Simulation summary

HSE06-D3(BJ)//r2SCAN+rVV10 predicts that the reaction O-H* + Ta(NtBu)(NMe2)3 → O-Ta(NHtBu)(NMe2)3* (Ta(NtBu)(NMe2)3 = (tert-butylimido)tris(dimethylamido)tantalum) on methylated amorphous SiO2 (a model of SiOCH), with 2.8 Si-CH3 and 1.4 OH per nm² (1.45 nm² cell) (remark: r2SCAN+rVV10 missed its lab check on barriers; one patch of a glass that a learned potential made; the slab may have a lower form) has an activation barrier from the adsorbed state of 0.31 eV and a ΔE‡ relative to the separated reactants of -0.84 eV.

r2SCAN+rVV10 predicts that the etch step (*Ge)2GeCl2 + H(g) → (*Ge)GeHCl2 + *Ge• (H• breaking the Ge-Ge back bond; once the site has reacted with 1 Cl2) on Ge(100)-(2×1):Cl with one Cl on each dimer atom (1.28 nm² cell) (remark: this method missed its lab check on barriers; includes the strain of a crowded layer; no saddle was found; semilocal DFT tends to lower or remove radicals' barriers) has an energy barrier from the start of the reaction path of 0.00 eV.

ωB97M-V//r2SCAN+rVV10 gives the etch step (*Si)2(*SiH)SiH + Br2(g) → (*Si)2SiHBr + *SiHBr (Br2 breaking the Si-Si dimer bond) on Si(100)-(2×1):H with one H on each dimer atom (1.18 nm² cell) (remark: r2SCAN+rVV10 missed its lab check on barriers; a lower path may exist) an activation energy from the adsorbed state of 0.78 eV, a saddle-point energy relative to the separated reactants of 0.57 eV, a reverse activation energy of 3.32 eV and an overall energy barrier (largest energy rise from any state to any later state) of 0.78 eV.

r2SCAN+rVV10 gives the reaction PHC(CH3)3* → PH2* + CH2C(CH3)2(g) (β-hydride elimination; the group's β H atom goes to the P atom that bore the alkyl) at the two atoms of one dimer (Ge-PHC(CH3)3 and Ge-H) on Si(001)-(2×1) with first-layer atoms of Ge and all other surface sites capped by H (2.36 nm² cell) (remark: not checked against measurements; a lower path may exist) a reaction barrier of 2.64 eV and a reverse barrier from the adsorbed products of 1.69 eV.

HSE06-D3(BJ)//r2SCAN+rVV10 predicts that the etch step *Ga + *OH + HF(g) → *Ga-F + H2O(g) (HF turning OH into H2O) on hydroxylated β-Ga2O3(010), with 5.8 terminal OH and 5.8 bridging OH per nm² (1.37 nm² cell) (remark: not checked against measurements) has an activation energy from the adsorbed state of 0.23 eV, a saddle-point energy relative to the separated-reactant asymptote of -0.55 eV and a reverse barrier from the adsorbed products of 0.48 eV.

HSE06-D3(BJ)//r2SCAN+rVV10 gives the reaction O-H* + MoCl5 → O-MoCl4* + HCl on β-phase Si$_{3}$N$_{4}$(0001) covered by 6.0 OH and 6.0 NH per nm² (1.50 nm² cell) (remark: r2SCAN+rVV10 missed its lab check on barriers; a higher saddle may lie on the way; includes a surface proton's move; the slab has a lower form) an activation barrier from the adsorbed state of 1.78 eV.

HSE06-D3(BJ)//r2SCAN+rVV10 with a ωB97M-V cluster correction predicts that the reaction SiHCl3(g) → SiHCl2* + Cl* (dissociative adsorption; SiHCl2 goes to the P atom and Cl to the Si atom) at the two atoms of one dimer (bare Si and bare P) on otherwise hydrogen-terminated Si(001) 2x1 surface (2.36 nm² cell) (remark: r2SCAN+rVV10 missed its lab check on barriers; the saddle covers only part of the step) has an activation energy from the adsorbed state of 0.68 eV, a ΔE$_{TS}$ with reactants at infinite separation as reference of 0.19 eV and an overall activation energy, largest rise from any state to a later one of 0.68 eV.

optB88-vdW//r2SCAN+rVV10 predicts that the reaction O-H* + APTES → O-Si(OEt)2(C3H8N)* + EtOH (APTES = (3-aminopropyl)triethoxysilane) on a-HfO$_{2}$ (6.7 OH/nm²) (1.19 nm² cell) (remark: r2SCAN+rVV10 missed its lab check on barriers; one patch of a glass that a learned potential made) has an activation barrier from the adsorbed state of 1.04 eV and a ΔE‡ relative to the separated reactants of -1.12 eV.

RPBE//r2SCAN+rVV10 gives the reaction O-H* + W(NtBu)2(NMe2)2 → O-W(NtBu)2(NMe2)* + HNMe2 (first ligand exchange) on α-phase Al$_{2}$O$_{3}$(0001) surface after hydroxylation, with an areal density of bridging OH of 15.3 nm⁻² (1.37 nm² cell) (remark: r2SCAN+rVV10 missed its lab check on barriers; a lower path may exist) an activation energy from the adsorbed state of 1.84 eV and a ΔE$_{TS}$ with reactants at infinite separation as reference of 2.45 eV.

HSE06-D3(BJ)//r2SCAN+rVV10 gives the reaction Ru(tmm)(CO)3 → Ru(tmm)(CO)2* + CO (Ru(tmm)(CO)3 = tricarbonyl(trimethylenemethane)ruthenium) on a-TiO$_{2}$ (4.1 OH/nm²) (1.46 nm² cell) (remark: r2SCAN+rVV10 missed its lab check on barriers; a lower path may exist; one patch of a glass that a learned potential made) an activation barrier from the adsorbed state of 1.83 eV and a ΔE‡ relative to the separated reactants of 0.80 eV.

HSE06-D3(BJ)//r2SCAN+rVV10 predicts that the reaction O-H* + butanal → O-(butanal·H)* on hydroxylated monoclinic ZrO$_{2}$(-111) with 4.5 bridging OH nm⁻² (1.33 nm² cell) (remark: r2SCAN+rVV10 missed its lab check on barriers; includes a rearrangement of the surface) has an activation barrier from the adsorbed state of 0.56 eV.

RPBE//r2SCAN+rVV10 predicts that the reaction SiMe3(NMe2) → C5H14NSi* + H* (by C-H scission; SiMe3(NMe2) = (dimethylamino)trimethylsilane) on unpassivated (010)-oriented NiSi (Pnma axes, with b the smallest lattice constant) (1.13 nm² cell) (remark: r2SCAN+rVV10 missed its lab check on barriers; the slab has a lower form) has an activation barrier from the adsorbed state of 1.21 eV and a ΔE‡ relative to the separated reactants of 1.51 eV.